Q: What does mBEEF give for SrCrPO2 (P4/mmm) (at 4 GPa)?
A: The density of states within about 0.2 eV of the Fermi level is 0.631 states/eV per atom.

Q: What does DFT-r2SCAN give for ordered Ga2.5Al0.5NSb2 (P3m1)?
A: The energy of formation is 0.10 eV/atom.